At the PET-OMat-S (machine-learned potential) level, V2SeP (P-6m2) shows a bulk modulus of 136 GPa.
At the GFN1-xTB (tight binding) level, GeSi₄C₅ (I4̄m2) shows a mean electron mass of 0.42 electron masses.
According to PBE, PbSrRu₂O₆ (lead strontium ruthenium oxide) (P4mm) has an energy of formation of -1.32 eV per atom.
At the LDA level, zinc-blende CdS (F-43m) (+1% biaxial strain in the (001) plane) shows an energy relative to the unstrained cell of 0.770 meV/atom and a mean in-plane stress, positive in tension of 0.506 GPa.